Computed values

formula & space group & system & method & remark & result \\
\hline
gas-phase proton-transfer reaction Nb(OH)2Cl3 + H2O → Nb(OH)3Cl2 + HCl & - & - & PBE0-D3(BJ)//ωB97X-D3(BJ) & the same calculation in ωB97M-V missed its lab check on activation energies; the saddle lies below the separated products & ΔH‡ (298 K, singlet path, vs. separated reactants) 3.2 kJ mol⁻¹ \\
bare rutile SnO2(110) & - & reacted acetylacetone (enol) (split into C5H7O2 (on Sn) and H (on O)), coverage 0.78 per nm² & r2SCAN on r2SCAN+rVV10 geometries & other products may be lower & ΔE_vac (adsorbate-covered minus adsorbate-free surface) -1.16 eV \\
initially clean GaN(10-10) after adsorption of 4.1 H atoms per nm² & - & removal of one surface atom as NH3(g), cell area 0.99 nm² & r2SCAN+rVV10 & not checked against measurements; an upper bound & removal energy at the easiest site found, with any ligands taken from the surface 4.12 eV \\
Nd-doped polar orthorhombic HfO2 (Pca2₁) with Nd on 6.25% of cation sites and charge-compensating vacancies on 1.56% of O sites & - & ε = +2% (biaxial), (111) film, Hf30Nd2O63 SQS supercell, uniform P reversal, spacer and polar layers trading places & HSE06 on r2SCAN+rVV10 geometries & not checked against measurements; may be too low, as this method's own top may lie elsewhere; another path to the same state is lower & barrier height for polarization switching 36.5 meV per formula unit \\
a-In–Ga–Zn–O with cation ratio In:Ga:Zn = 3:1:1 & - & O atom (neighbours In at 2.04 Å (which has 6 O), In at 2.10 Å (5 O), In at 2.10 Å (6 O); 2.81 Å from the defect) at an O vacancy holding one H (charge +1; as H on metal; the missing O was bonded to 2 In, 1 Ga and 1 Zn; nearest metals Ga at 1.7 Å, In at 2.2 Å, In at 2.3 Å, Zn at 2.7 Å and Ga at 3.2 Å) & HSE06 on r2SCAN geometries & such values missed their lab check; a learned potential made the glass; includes a lasting rearrangement of the glass & C_Q(¹⁷O) 4.77 MHz; EFG asymmetry parameter η 0.72 \\
Si & - & pair made of a sulfur substitutional and a sulfur substitutional (S_Si–S_Si), net magnetization 0 μB (q = +2), 1 μB (q = +1) & HISS & - & mass-weighted atomic displacement between the relaxed +2 and +1 charge states 0.50 amu^½ Å; maximum displacement of any atom between the q = +2 and q = +1 geometries 0.02 Å \\
TiO2 in the rutile structure with In on 1 of the Ti sites and F on 1 of the O sites in 16 formula units & - & most stable configuration found, cell and ions fully relaxed, Cm symmetry, ideal rutile axes (a ≤ b) & r2SCAN+rVV10 & not checked against measurements; functionals disagree on how polar it is; the cell is polar, so this may be a frozen ferroelectric's response; undoped rutile TiO2 comes out much too soft; includes local shifts around the defects & ionic dipole moment per unit volume from formal charges 6.3 μC cm⁻² \\
dissociative electron attachment to gas-phase GaCl2(NiPr2) producing GaCl2⁻ and NiPr2 & - & - & PBE0-D3(BJ)//ωB97X-D3(BJ) & not checked against measurements & thermochemical reaction threshold ΔE(0 K) 0.02 eV \\
GaAs & F-43m & gold on the gallium sublattice at the Ga-core 30° Shockley partial dislocation, Burgers vector 1/6⟨112⟩, line along ⟨110⟩, glide plane (111), core structure: glide set, with its core atoms paired along the line, one defect per 16.0 Å of line & HSE06 on r2SCAN geometries & not checked against measurements & thermodynamically stable defect charge state at the core, midgap Fermi level 0.00 e; ground-state charge of the defect in bulk material away from the dislocation, E_F at the middle of the band gap -1 e; core-site defect level (+1/0) above bulk E_v 0.48 eV; core-site defect level (0/-2) above bulk E_v 1.22 eV; charge transition level ε(+1/0) in the bulk, relative to the VBM 0.02 eV; charge transition level ε(0/-1) in the bulk, relative to the VBM 0.36 eV \\
an O dangling bond (backed by two Al) with added H near the interface of amorphous Al2O3 on monolayer WSe2 & - & 1.3 Å into the amorphous Al2O3 from interface 1 & HSE06+D3(BJ) & one site in one model; a lower structure may be missing; not checked against measurements & passivation energy with atoms taken from or released to H2 molecules, E_F at mid-gap of 1L WSe2 (negative exothermic) -1.01 eV \\
monoclinic Ga2O3 & - & pair made of substitutional sulfur on the oxygen site and substitutional sulfur on the oxygen site (S_O–S_O), charge +1, spin 1/2, on the O site with 3 Ga at a mean 1.91 Å and the O site with 3 Ga at a mean 1.91 Å, about Ci symmetry, nucleus: Ga with 4 O at 1.83 to 1.86 Å, 4.77 Å from the atom with the most spin, mean of 2 alike & PBEsol on HSE06 geometries & this charge is never the stable one & Voronoi spin population of the atom 0.003 electrons \\
non-crystalline In-Ga oxide of metal composition In:Ga = 1:5 & - & O atom (bonded to 1 In and 2 Ga; 3.70 Å from the defect) at an O vacancy holding two H (charge 0; as two H on metals; the missing O was bonded to 1 In and 2 Ga; nearest metals Ga at 2.0 Å, In at 2.0 Å, Ga at 2.4 Å, Ga at 3.0 Å and Ga at 3.2 Å) & r2SCAN meta-GGA & not checked against measurements; a learned potential made the glass; with the core hole its sign may differ & initial-state O 1s core-level binding energy shift relative to the O average in the defect-free film -0.86 eV; initial-state ΔBE(O 1s) vs. the same atom without the defect -0.45 eV \\
Al(N(CH3)2)Cl adsorbed on Al-terminated D023-ZrAl3(110) & - & - & rev-vdW-DF2 & this method missed its lab check & E_f [Al(s)/CH4(g)/NH3(g)/HCl(g)/H2(g) references] -1.39 eV \\
amorphous InGaZnO4 bearing 6.9 OH groups per square nanometer & - & O atom (in Cl2HOTi; bonded to H and Ti, and to Ga of the surface) of the adsorbed product of the step O-TiCl3* + H2O → O-TiCl2(OH)* + HCl (earlier: TiCl4 binds at O-H and loses Cl as HCl), coverage = 0.86/nm2 & r2SCAN ΔSCF on r2SCAN+rVV10 geometries & its lab check passed, but had no case like this; one small patch, and a learned potential made the glass; the surface is metastable, as it has a lower form; the product may have lower forms & BE(O 1s) relative to E_vac of the surface prior to adsorption (single-line experimental calibration) 537.31 eV; O 1s CLS relative to the substrate component 2.76 eV; initial-state contribution to the O 1s core-level shift relative to the substrate peak 1.35 eV; ΔBE_final(O 1s) vs. substrate peak 1.41 eV \\
ZnSe & - & substitutional phosphorus on the zinc site (P_Zn), 1E20 defects/cc, defect charge +1, free-carrier scattering off & r2SCAN + T-matrix and Boltzmann transport & this method missed its lab check on dopants that give free carriers; the defect's scattering is probably a little low & drop in κ_lat at T = 300 K 55 %; Δ(1/κ) at 300 K 66 m K/kW \\
monoclinic HfO2 & - & pair made of a copper interstitial and substitutional magnesium on the hafnium site (Cu_i–Mg_Hf), defect charge +2, electron spin 1/2, point symmetry ~C1 & DD-PBE0 on HSE06 geometries & - & total copper spin population 0.00 electrons; total hafnium spin population -0.03 electrons; total magnesium spin population 0.00 electrons; total oxygen spin population 1.03 electrons \\
C2H5 on η2-CuAl(001) with mixed Al/Cu termination (cell axes ordered b < c < a) & - & - & rev-vdW-DF2 & - & net QTAIM charge on the adsorbate -0.72 e; ΔΦ upon adsorption (1 adsorbate per 1.23 nm²) 0.05 eV; wavenumber of the stiffest harmonic adsorbate mode 2970 cm^-1 \\
α-Al2O3 & - & pair made of substitutional zirconium on the aluminum site and substitutional silicon on the aluminum site (Zr_Al–Si_Al), charge +1, spin 1/2, about C1 symmetry, nucleus: Al with 6 O at 1.83 to 2.03 Å, 3.53 Å from the atom with the most spin & DD-PBE0 on HSE06 geometries & this charge is never the stable one; the isotropic part lacks core polarization & ²⁷Al isotropic hyperfine coupling constant 25.1 MHz; b(²⁷Al) = (A_∥ − A_iso)/2 1.32 MHz \\
gaseous HfMeCl2 & - & name: dichloro(methyl)hafnium & G0W0@ωB97X-D3(BJ)//ωB97X-D3(BJ) & not checked against measurements & IE of occupied level 7, numbered from the top with degenerate levels merged 14.2 eV; IE of occupied level 8, numbered from the top with degenerate levels merged 22.0 eV; IE of occupied level 9, numbered from the top with degenerate levels merged 24.6 eV \\
hydroxylated (-111) face of monoclinic-phase ZrO2 bearing 4.5 bridging OH groups per square nanometer & - & Si atom (bonded to 4 Cl, and to 2 O of the surface) of intact adsorbed SiCl4, coverage = 0.75/nm2 & HSE06 ΔSCF on r2SCAN+rVV10 geometries & not checked against measurements; partly dissociated, with a bond stretched by over 18%; a bond of the surface opens & ΔE_B(Si 2p3/2) relative to Si bound to 4 Cl in SiCl4(g) -2.39 eV \\
MoP & P-6m2 & silver interstitial (Ag_i) & PBEsol on r2SCAN geometries & not checked against measurements & dissolution energy of Ag, referenced to bulk Ag 7.31 eV \\
ordered Hf0.5Zr0.5O2 & Pc & pair made of substitutional yttrium on the hafnium site and substitutional nitrogen on the oxygen site (Y_Hf–N_O), polar orthorhombic phase, Hf and Zr in alternate (001) planes, charge 0, on the O site with 2 Zr at 2.04 to 2.16 Å and 1 Hf at 2.13 Å, atom: Zr with 6 O at 2.06 to 2.25 Å and 1 N at 2.15 Å, 2.2 Å from the defect & r2SCAN ΔSCF & such values missed their lab check, which had only other elements & Zr 3d core-level binding energy shift from the defect-free crystal -0.34 eV; initial-state contribution to the Zr 3d core-level shift relative to the perfect crystal -0.30 eV; screening contribution to the Zr 3d binding-energy shift with respect to the pristine crystal -0.04 eV \\
the reaction Ru(cymene)(tmm)* + O* → Ru(CH2C(CH)CH2)(cymene)* + OH* on Ru(0001) precovered with 7.5 O per nm² & - & 1.59 nm² cell, cymene: p-cymene, tmm: trimethylenemethane & rev-vdW-DF2 & this method missed its lab check on clean surfaces' barriers; the clean surface's cell may differ in width & transition-state energy relative to that on the clean surface, both referenced to the gas phase 0.56 eV \\
cubic Y2O3 & Ia-3 & pair made of substitutional hafnium on the yttrium site and substitutional fluorine on the oxygen site (Hf_Y–F_O), charge -2, spin 1, on the Y site with 6 O at a mean 2.28 Å, about C1 symmetry, nucleus: Y with 6 O at 2.28 to 2.35 Å, 3.75 Å from the atom with the most spin & PBEsol on HSE06 geometries & - & Voronoi spin population of the atom 0.163 electrons \\